{"formula": "MgPbBr4", "sg": "P2/m", "case": "sheet, 1 layer", "xc": "TASK", "remark": "doubtful", "mean electron effective mass [m_e]": 1.19}
{"formula": "Cs3Ag3P2", "sg": "R-3m", "xc": "mTASK", "mean electron effective mass [m_e]": 0.47}
{"formula": "CdHg2ZnS4", "sg": "P3m1", "xc": "optB88-vdW", "remark": "doubtful: the gap is so narrow that the bands may be inverted", "mean electron effective mass [m_e]": 0.04}
{"formula": "CsAc2F7", "sg": "Cmmm", "xc": "r²SCAN", "mean electron effective mass [m_e]": 0.56}
{"formula": "KAuC2", "sg": "P42/mmc", "xc": "r²SCAN", "mean electron effective mass [m_e]": 0.28}
{"formula": "ordered Cs₂BaCl₂I₀.₅Br₁.₅", "sg": "Amm2", "xc": "PBEsol", "mean electron effective mass [m_e]": 0.40}
{"formula": "cadmium(II) chloride", "sg": "Fdd2", "xc": "HSE06", "remark": "doubtful: it relaxed to a cell whose proportions differ from the given one's by over 8%", "mean electron effective mass [m_e]": 0.53}
{"formula": "SnO2", "sg": "P-3m1", "case": "sheet, 3 layers", "xc": "rev-vdW-DF2", "mean electron effective mass [m_e]": 0.28}